First-principles data

Q: What does r2SCAN+rVV10 give for Bi2InK3 in Ibam, orthorhombic?
A: The field gradient Vzz (In) is 1.89 ×10²¹ V/m², the field gradient's asymmetry (In) is 0.19, the quadrupole coupling size (In) is 35.3 MHz, the highest NQR line (In) is 5.87 MHz, the field gradient Vzz (Bi) is -58.8 ×10²¹ V/m² and the field gradient's asymmetry (Bi) is 0.09.

Q: What does r2SCAN+rVV10 give for Na(H3PO4)(HSO4) in P21?
A: The field gradient Vzz (S) is 4.62 ×10²¹ V/m², the field gradient's asymmetry (S) is 0.58, the quadrupole coupling size (S) is 7.75 MHz and the highest NQR line (S) is 4.09 MHz.

Task: estimate the r²SCAN result for ordered Cu2Ga0.5Al0.5 in C2/m, monoclinic.
Answer: field gradient Vzz (Ga) 1.49 ×10²¹ V/m², field gradient's asymmetry (Ga) 0.72, quadrupole coupling size (Ga) 6.16 MHz, highest NQR line (Ga) 3.34 MHz, field gradient Vzz (Al) -0.70 ×10²¹ V/m² and field gradient's asymmetry (Al) 0.87

Q: What does r2SCAN+rVV10 give for AcLa2K3Te6 in C2/m, monoclinic?
A: The field gradient Vzz (La) is 1.43 ×10²¹ V/m², the field gradient's asymmetry (La) is 0.01, the quadrupole coupling size (La) is 7.10 MHz, the highest NQR line (La) is 1.52 MHz, the field gradient Vzz (Ac) is 5.48 ×10²¹ V/m² and the field gradient's asymmetry (Ac) is 0.01.

Q: What does r²SCAN give for BaGeI6O18 in R3, rhombohedral?
A: The field gradient Vzz (Ba) is 9.14 ×10²¹ V/m², the field gradient's asymmetry (Ba) is 0.00, the quadrupole coupling size (Ba) is 52.1 MHz, the highest NQR line (Ba) is 26.1 MHz, the field gradient Vzz (Ge) is 0.134 ×10²¹ V/m² and the field gradient's asymmetry (Ge) is 0.00.

Q: What does r2SCAN+rVV10 give for La3SnSb2 in Immm?
A: The field gradient Vzz (Sn) is 9.78 ×10²¹ V/m², the field gradient's asymmetry (Sn) is 0.81, the field gradient Vzz (Sb) is -0.41 ×10²¹ V/m², the field gradient's asymmetry (Sb) is 0.64, the quadrupole coupling size (Sb) is 5.36 MHz and the highest NQR line (Sb) is 1.50 MHz.

Q: What does r2SCAN+rVV10 give for TlLi2RbBr6 in R3, rhombohedral?
A: The field gradient Vzz (Rb) is 3.58 ×10²¹ V/m², the field gradient's asymmetry (Rb) is 0.00, the quadrupole coupling size (Rb) is 11.6 MHz, the highest NQR line (Rb) is 5.78 MHz, the field gradient Vzz (Tl) is 0.141 ×10²¹ V/m² and the field gradient's asymmetry (Tl) is 0.00.

Task: estimate the r²SCAN result for CuPd5Zr6 in P-1, triclinic.
Answer: field gradient Vzz (Cu) -2.68 ×10²¹ V/m², field gradient's asymmetry (Cu) 0.84, quadrupole coupling size (Cu) 14.2 MHz and highest NQR line (Cu) 7.91 MHz

Q: What does r²SCAN give for Fe2DyB2 in I4/mmm, tetragonal?
A: The field gradient Vzz (Fe) is -0.98 ×10²¹ V/m², the field gradient's asymmetry (Fe) is 0.00, the field gradient Vzz (B) is 0.79 ×10²¹ V/m², the field gradient's asymmetry (B) is 0.00, the quadrupole coupling size (B) is 0.771 MHz and the highest NQR line (B) is 0.385 MHz.

Task: estimate the r²SCAN result for Ga3In2Ca3 in Cmcm, orthorhombic.
Answer: field gradient Vzz (In) -4.35 ×10²¹ V/m², field gradient's asymmetry (In) 1, quadrupole coupling size (In) 81.2 MHz and highest NQR line (In) 12.4 MHz

Task: estimate the r²SCAN result for Ga4Pt2NiSr in R-3m, rhombohedral.
Answer: field gradient Vzz (Sr) 0.99 ×10²¹ V/m², field gradient's asymmetry (Sr) 0.00, quadrupole coupling size (Sr) 7.34 MHz, highest NQR line (Sr) 1.22 MHz, field gradient Vzz (Ni) 0.54 ×10²¹ V/m² and field gradient's asymmetry (Ni) 0.00

Task: estimate the r²SCAN result for ordered Hf0.5Ti0.5As in P63mc, hexagonal.
Answer: field gradient Vzz (Hf) -7.48 ×10²¹ V/m², field gradient's asymmetry (Hf) 0.00, quadrupole coupling size (Hf) 609 MHz, highest NQR line (Hf) 131 MHz, field gradient Vzz (Ti) -1.98 ×10²¹ V/m² and field gradient's asymmetry (Ti) 0.00

Task: estimate the r²SCAN result for ZnCo2CaGe2 in P-3m1, trigonal.
Answer: field gradient Vzz (Ge) 1.57 ×10²¹ V/m², field gradient's asymmetry (Ge) 0.00, quadrupole coupling size (Ge) 7.45 MHz and highest NQR line (Ge) 1.24 MHz

Task: estimate the r²SCAN result for Sn2Al3AuY3 in P-62m, hexagonal.
Answer: field gradient Vzz (Sn) -17.0 ×10²¹ V/m² and field gradient's asymmetry (Sn) 0.00

Task: estimate the r²SCAN result for FeSbTe in Pmn21, orthorhombic.
Answer: field gradient Vzz (Te) 12.5 ×10²¹ V/m² and field gradient's asymmetry (Te) 0.21

Q: What does r²SCAN give for RhZrGe in P-62m, hexagonal?
A: The field gradient Vzz (Zr) is 1.02 ×10²¹ V/m², the field gradient's asymmetry (Zr) is 0.46, the quadrupole coupling size (Zr) is 4.33 MHz, the highest NQR line (Zr) is 1.25 MHz, the field gradient Vzz (Rh) is -2.66 ×10²¹ V/m² and the field gradient's asymmetry (Rh) is 0.69.

Q: What does r2SCAN+rVV10 give for MnLa4Se7 in Cm, monoclinic?
A: The field gradient Vzz (Mn) is -2.59 ×10²¹ V/m², the field gradient's asymmetry (Mn) is 0.39, the quadrupole coupling size (Mn) is 20.7 MHz and the highest NQR line (Mn) is 6.02 MHz.

Task: estimate the r²SCAN result for AgPd8Te2 in Cm, monoclinic.
Answer: field gradient Vzz (Ag) 3.95 ×10²¹ V/m², field gradient's asymmetry (Ag) 0.03, field gradient Vzz (Te) 4.03 ×10²¹ V/m² and field gradient's asymmetry (Te) 0.69

Q: What does r²SCAN give for Ga4CaSr2 in Immm, orthorhombic?
A: The field gradient Vzz (Sr) is 0.23 ×10²¹ V/m², the field gradient's asymmetry (Sr) is 0.77, the quadrupole coupling size (Sr) is 1.67 MHz, the highest NQR line (Sr) is 0.264 MHz, the field gradient Vzz (Ca) is -0.35 ×10²¹ V/m² and the field gradient's asymmetry (Ca) is 0.79.

Q: What does r²SCAN give for In5Ru6Nb in Cmmm, orthorhombic?
A: The field gradient Vzz (Nb) is 0.79 ×10²¹ V/m², the field gradient's asymmetry (Nb) is 0.23, the quadrupole coupling size (Nb) is 6.13 MHz and the highest NQR line (Nb) is 1.02 MHz.

Task: estimate the r²SCAN result for Ba3Rh2In4 in C2/m.
Answer: field gradient Vzz (Rh) 5.63 ×10²¹ V/m² and field gradient's asymmetry (Rh) 0.60

Task: estimate the r²SCAN result for TaLiSiO5 in P21/c, monoclinic.
Answer: field gradient Vzz (Li) -0.091 ×10²¹ V/m², field gradient's asymmetry (Li) 0.61, quadrupole coupling size (Li) 0.088 MHz, highest NQR line (Li) 0.046 MHz, field gradient Vzz (Ta) -9.19 ×10²¹ V/m² and field gradient's asymmetry (Ta) 0.78

Q: What does r²SCAN give for Ta4MoC4 in I4/m?
A: The field gradient Vzz (Ta) is 12.9 ×10²¹ V/m², the field gradient's asymmetry (Ta) is 0.31, the quadrupole coupling size (Ta) is 987 MHz, the highest NQR line (Ta) is 209 MHz, the field gradient Vzz (Mo) is 3.76 ×10²¹ V/m² and the field gradient's asymmetry (Mo) is 0.00.

Task: estimate the r2SCAN+rVV10 result for NpBr2F in R3m.
Answer: field gradient Vzz (F) -5.78 ×10²¹ V/m² and field gradient's asymmetry (F) 0.00